Calculated properties

1. gaseous PbBr2, name: lead dibromide: binary-encounter-Bethe (BEB) theory on G0W0 levels//ωB97X-D3(BJ) (remark: not checked against measurements; too low, as an outer core shell is left out) electron energy at the peak of the ionization cross section 54 eV
2. reaction Al(CH3CH(CH2)CH3)3Cl* → Al(CH3CH(CH2)CH3)3* + Cl* on Al/Cu-terminated θ-CuAl2(101): harmonic transition-state theory on rev-vdW-DF2 (remark: this method missed its lab check on barriers) log10 of the forward rate constant in s⁻¹ (200 °C) 6.7, log10 of the forward rate constant in s⁻¹ (300 °C) 7.8, log10 of the forward rate constant in s⁻¹ (400 °C) 8.5, log10 of the backward rate constant in s⁻¹ (300 °C, per site at unit coverages) 5.3
3. In2O3 (cubic, Ia-3) with 4.17% S occupancy of the O sublattice (1.9×10²¹ cm⁻³), periodically doped with neutral impurities, r2SCAN cell parameters from before doping, excluding SOC: HSE06 on r2SCAN geometries (remark: not checked against measurements; other states lie between the host-like edges) theoretical gap between the doped cell's filled and empty bands (at the sampled k-points) 2.222 eV
4. dissociative electron attachment to gas-phase WFCl5 yielding WCl5⁻ + F: CCSD(T)//ωB97X-D3(BJ) (remark: not checked against measurements; some of this molecule's thresholds have a large triples correction) thermochemical threshold energy at 0 K 0.28 eV
5. TiO2/ZrO2 superlattice (anatase structure, (001) orientation), 5 and 1 cation planes in turn, stress-free, space group C2, the ideal anatase cell's axes a ≤ b, single domain at 0 K and fixed strain: r2SCAN+rVV10 with PBEsol's Born charges and ε∞ (remark: this method missed its lab check; functionals disagree on whether it's polar; the cell is polar, so this may be a frozen ferroelectric's response) mean static permittivity 59.6, static permittivity normal to the layers 25.0, static permittivity along a 76.8, static permittivity along b 76.8, static permittivity along c 25.0
6. Nb_Pd defect 2.3 Å below the Pd(111) surface: r2SCAN+rVV10 on rescaled rev-vdW-DF2 geometries (remark: the same calculation in rev-vdW-DF2 missed its lab check on pure metals) substitution energy (Nb taken from solid Nb, Pd returned to solid Pd) -3.28 eV, segregation energy (from the like site 4.5 Å deep, negative if this site is favored) -0.29 eV
7. bixbyite In2O3 (Ia-3), Ga on In's site next to N on O's site, charge 0, C1 symmetry: RPBE at r2SCAN's lattice bond length N-Ga (at the defect) 2.005 Å
8. 4H-SiC (P63mc, no. 186), Mg–Mg defect pair (Mg_Si–Mg_Si), most stable configuration of each charge state: HSE (remark: the spin is unsure; not checked against measurements) change in formation energy at a hydrostatic volume change of -1.5% (charge +1, Fermi level at the valence band top) 329 meV, change in formation energy at a hydrostatic volume change of +1.5% (charge +1, Fermi level at the valence band top) -328 meV, change in formation energy at -2% biaxial strain in the (001) plane (charge +1, Fermi level at the valence band top) 773 meV, change in formation energy at +2% biaxial strain in the (001) plane (charge +1, Fermi level at the valence band top) -768 meV, change in formation energy at -1% strain under uniaxial stress along [100] in the most favourable orientation (charge +1, Fermi level at the valence band top) 200 meV, change in formation energy at +1% strain under uniaxial stress along [100] in the most favourable orientation (charge +1, Fermi level at the valence band top) -137 meV
9. amorphous GaZnO_x (Ga/Zn = 2/1), O atom (neighbours Ga at 1.82 Å (which has 4 O), Ga at 1.83 Å (4 O), Zn at 2.02 Å (4 O); 2.28 Å from the defect) at an O vacancy (charge +2; the missing O was bonded to 3 Ga; nearest metals Ga at 2.3 Å, Ga at 2.4 Å, Ga at 2.7 Å, Zn at 2.9 Å and Ga at 3.1 Å), spectrum broadened by 1 eV, photon energies calibrated using the experimental ZnO peak: LAK with a full core hole on r2SCAN geometries (remark: not checked against measurements; a learned potential made the glass; includes a lasting rearrangement of the glass) peak cross-section of the O K-edge absorption (1st of 2 peaks) 1.20 Mb, peak cross-section of the O K-edge absorption (2nd of 2 peaks) 0.41 Mb
10. cubic PtAl2 (Fm-3m, no. 225), fluorite structure, strained along the (110) plane normal with transverse dimensions clamped: r²SCAN (remark: past the first instability in r2SCAN) lowest phonon frequency (over a small supercell's wavevectors without the translations, negative if imaginary, at 18% tensile strain) -1.02 THz
11. Hf(NH2)Br2* → HfBr2* + NH2* on Hf/N-terminated HfN(100): rev-vdW-DF2 Hf-N distance in the transition state (breaking bond) 3.16 Å, magnitude of the transition state's imaginary frequency (rigid slab) 201 cm-1, net Bader charge on the adsorbate in the transition state -0.83 e, zero-point correction to the forward barrier -0.03 eV
12. HfSi2 (Cmcm), free-standing 1.09 nm thick (001) film, 6 atomic layers: r²SCAN (remark: not checked against measurements) excess energy over the bulk crystal (0 K) 0.285 eV/atom, excess energy per nominal surface area (0 K) 1.54 J/m²
13. amorphous InGaZnO4 (a-InGaZnO4), Ga atom (with a share of the trapped electrons; neighbours O at 1.92, 1.93 and 2.00 Å; H at 1.96 Å; nearest metal Ga at 2.49 Å; 1.47 Å from the defect) at an O vacancy holding one H (charge -1; as H on metal; the missing O was bonded to 2 Ga and 1 Zn; nearest metals Ga at 1.5 Å, Ga at 1.5 Å, Zn at 2.0 Å, Zn at 3.8 Å and In at 3.8 Å): HSE06 ΔSCF on r2SCAN geometries (remark: not checked against measurements; a learned potential made the glass; metals trap two of the electrons, and in HSE06 such forms are almost never as stable as charge +1; without the cell's charged background, about 0.2 eV higher per unit of positive charge) core-level Ga 2p binding-energy shift (relative to its element's mean in the defect-free film) -0.36 eV
14. W(NtBu)2(NMe2)2 adsorbed on Ge(100)-(2×1), with one H on each dimer atom, 0.39 intact molecules per nm²: RPBE-D3//r2SCAN+rVV10 (remark: not checked against measurements) adsorption energy (negative if bound) -0.69 eV
15. cubic InAl3As4 (P-43m, no. 215), B dopant on an Al site (B_Al), ordered compound, μ_i set to the pure elements: r2SCAN with HSE06 band edges (remark: not checked against measurements) formation energy with Fermi level in mid gap 2.38 eV, most stable charge with Fermi level in mid gap 0.00 e
16. amorphous oxide with a metal composition of In:Ga:Zn = 4:2:3, Zn atom (bonded to 4 O and 1 H; to 4 O without the defect; 1.75 Å from the defect) at an O vacancy with one H 2.8 Å away (charge -1; as H on metal; the missing O was bonded to 3 In; the metals nearest to the vacant site are In at 1.9 Å, In at 2.0 Å, In at 2.5 Å, In at 3.1 Å and In at 3.2 Å): r²SCAN (remark: such values missed their lab check; a learned potential made the glass; metals trap two of the electrons, and in HSE06 such forms are almost never as stable as charge +1) quadrupole coupling C_Q of ⁶⁷Zn 20.2 MHz, field-gradient asymmetry η 0.67
17. O vacancy near the interface of HfO2 on SiO2 on Si(110), 0.3 Å on the SiO2 side of interface 2, the first interface of SiO2 with HfO2, site bonded to 1 Hf, 1 Si: HSE (remark: one site in one model; one charge is only metastable; includes a wider rearrangement of the stack; not converged with the cell's size; this method missed its lab check) transition level above valence band of Si (+2/+1) 2.03 eV, transition level below conduction band of Si (+2/+1) -0.90 eV, transition level above valence band of amorphous SiO2 (+2/+1) 5.73 eV, transition level below conduction band of amorphous SiO2 (+2/+1) 1.74 eV, transition level above valence band of amorphous HfO2 (+2/+1) 4.88 eV, transition level below conduction band of amorphous HfO2 (+2/+1) 0.67 eV
18. bilayer of GaSe-type In2SeTe (Se-In-In-Te from the bottom) in AbbA CbbC stacking, site letters run upward through the stack, cations lowercase and anions uppercase: DFT-LDA (remark: not checked against measurements) valence band maximum relative to the vacuum above -5.208 eV, conduction band minimum relative to the vacuum above -4.473 eV
19. hexagonal Hf (P63/mmc, no. 194), vacancy-assisted Bi migration, substitutional on the Hf site, paired with V_Hf: optB86b-vdW on r2SCAN geometries (remark: the same calculation in r2SCAN missed its lab check on differences between solutes) activation energy of diffusion with equilibrium vacancies 2.81 eV, activation energy of diffusion at a fixed vacancy concentration 0.49 eV
20. fourth transition state in the aqueous cleavage of the Ge-N bond of GeF3-NH2 (a cluster model of the oxidised surface of a nitride of Ge) by F⁻, 3 further explicit waters, etchant at 1 mol/L, associative path; at this point: Ge-F forms: B3LYP-D4/C-PCM Ge-N distance (bond to the leaving group) 1.959 Å, magnitude of the imaginary frequency 119 cm-1, Ge-F distance (forming bond) 2.753 Å, angle between the forming bond and the bond to the leaving group 65 degrees
21. m-phase HfO2(010) film between TiN(001) contacts with 3.7 added oxygen atoms per square nanometer, Ti atom (bonded to 6 N at 1.84 to 2.40 Å; bonded to the added N; 0.3 Å outside the electrode's outer plane) at N on O's site (2.1 Å into the monoclinic HfO2(010) from the electrode's outer plane) in a stack: r2SCAN ΔSCF (remark: atoms' shifts narrowly missed their lab check; one small model of the interface) core-level Ti 2p3/2 binding energy (from the Fermi level, calibrated to one measured line) 455.81 eV, core-level Ti 2p binding-energy shift (relative to the mean line inside the electrode without the defect) 0.84 eV
22. wurtzite AlN, Be–B defect pair (Be_Al–B_Al), charge 0, spin 1/2, about C1 symmetry, nucleus: N with 4 Al at 1.87 to 1.90 Å, 2.93 Å from the atom with the most spin: DD-PBE0 on HSE06 geometries isotropic ¹⁴N hyperfine coupling a 1.88 MHz, axial ¹⁴N hyperfine coupling b (A∥ = a + 2b) 1.44 MHz, quadrupole coupling eQVzz/h of ¹⁴N -0.10 MHz, net spin on the atom (in its Voronoi cell) 0.023 electrons
23. bare MgO(100) surface, F atom (in F5W; bonded to W; one of 2 alike) of the adsorbed product of the step WF6 → WF5* + F*, coverage = 0.71/nm2: r2SCAN ΔSCF on r2SCAN+rVV10 geometries (remark: not checked against measurements; the product may have lower forms) core-level F 1s binding-energy shift (relative to F bonded to W in gaseous WF6) -4.48 eV, initial-state part of the F 1s shift (relative to F bonded to W in gaseous WF6) -3.50 eV, final-state (screening) part of the F 1s shift (relative to F bonded to W in gaseous WF6) -0.98 eV
24. amorphous GaZnO_x (Ga/Zn = 5/1), Ga atom (bonded to 5 O; 2.53 Å from the defect) at interstitial H (charge +1; as a hydroxyl; nearest metals Ga at 2.4 Å, Ga at 2.5 Å, Ga at 2.9 Å, Ga at 3.0 Å and Ga at 3.0 Å): r²SCAN (remark: such values missed their lab check; a learned potential made the glass) quadrupole coupling C_Q of ⁷¹Ga -12.6 MHz, field-gradient asymmetry η 0.31
25. AlH2(EtCp) adsorbed on Al-terminated Ni2Al3(10-11): rev-vdW-DF2 (remark: an adsorbate's ring lies on the surface, and has nearly left its metal) shortest bond from adsorbate Al to surface Al 2.58 Å, shortest bond from adsorbate Al to surface Ni 2.70 Å, shortest bond from adsorbate C to surface Al 2.01 Å, shortest bond from adsorbate H to surface Al 1.78 Å, longest C-C bond length within the adsorbate 1.56 Å, Al-C bond length within the adsorbate 1.97 Å
26. SiCl3N(CH3)2(ads) → N(CH3)2(ads) + SiCl3(ads) on Mo/Si-terminated t-MoSi2(110): harmonic transition-state theory on RPBE//rev-vdW-DF2 (remark: only an estimate, as no saddle converged; the reactant is unbound in this method, so this means little) log10 of the forward rate constant in s⁻¹ (200 °C) 6.1, log10 of the forward rate constant in s⁻¹ (300 °C) 7.5, log10 of the forward rate constant in s⁻¹ (400 °C) 8.4
27. protolysis reaction IrCl3(g) + HN(CH3)2(g) → Ir(N(CH3)2)Cl2(g) + HCl(g): transition-state theory with Eckart tunneling on PBE0-D3(BJ)//ωB97X-D3(BJ) (remark: the same calculation in ωB97M-V missed its lab check on rates; needs a change of spin, so may be far slower; overstated, as the saddle lies below the reactants; the pair may be trapped as a complex; strong spin-orbit coupling is left out) log10 of the rate constant in cm³ molecule⁻¹ s⁻¹ (100 °C, triplet path, high-pressure limit) -10.7, log10 of the rate constant in cm³ molecule⁻¹ s⁻¹ (200 °C, triplet path, high-pressure limit) -11.4, log10 of the rate constant in cm³ molecule⁻¹ s⁻¹ (300 °C, triplet path, high-pressure limit) -11.9, log10 of the rate constant in cm³ molecule⁻¹ s⁻¹ (400 °C, triplet path, high-pressure limit) -12.2
28. an N dangling bond (backed by two Si) with S in place of the N near the interface of Si2N2O on Si(001), 0.4 Å into the amorphous Si2N2O from interface 1: HSE (remark: one site in one model; one charge is only metastable; a nearby site is lower; a lower state of another sort isn't counted; includes a wider rearrangement of the stack; its depth differs with its charge; this method missed its lab check) transition level above valence band of Si (+1/0) -1.08 eV
29. WN (Pm-3m), Zr on W's site: PBEsol on r2SCAN geometries (remark: not checked against measurements) solution energy (against bulk Zr and bulk W) -0.71 eV
30. perovskite-phase BaZrO3 with 2 niobium substituted for zirconium and 1 barium vacancy for every 8 formula units, lowest-energy configuration located, stress-free, space-group symmetry R-3m, a_pc ≤ b_pc ≤ c_pc, clamped single domain at 0 K: DFT-LDA (remark: the same calculation in r2SCAN+rVV10 missed its lab check) mean static permittivity 74.4, static permittivity along a 74.4, static permittivity along b 74.4, static permittivity along c 74.4
31. P_In near the Al2O3/In-terminated InP(001) interface, depth 3.0 Å into InP from interface 1 (top cation-terminated InP(001)/Al2O3 interface), bonded to 4 P: HISS (remark: one site in one model; includes a wider rearrangement of the stack; not converged with the cell's size; the same calculation in HSE06 missed its lab check) transition level above valence band of InP (+2/0) 0.73 eV
32. amorphous oxide with a metal composition of In:Ga:Zn = 4:1:1, O atom (bonded to 3 In; 3.34 Å from the defect) at interstitial H (charge -1; as H on metal; nearest metals Zn at 1.7 Å, In at 1.9 Å, In at 3.1 Å, Zn at 3.2 Å and In at 3.2 Å): HSE06 on r2SCAN geometries (remark: such values missed their lab check; a learned potential made the glass; usually not the lowest form at this charge) quadrupole coupling C_Q of ¹⁷O 3.59 MHz